Compound & Space group & Functional & Remark & Mixing energy relative to W$_{3}$MoN$_{4}$ and Hf$_{3}$MoN$_{4}$ in the Pmn21 structure [meV/atom] \\
\hline
HfW$_{2}$MoN$_{4}$ & Pm, no. 6 & rVV10 & doubtful: it includes the strain energy of another functional's geometry & -92.54 \\